First-principles data

gas-phase dissociative electron attachment e⁻ + MoCl5(hmds) → MoCl5⁻ + hmds, hmds: bis(trimethylsilyl)amido by PBE0-D3(BJ)//ωB97X-D3(BJ) (remark: not checked against measurements; the double hybrid and the other functionals disagree) -> thermodynamic threshold energy at 0 K -2.70 eV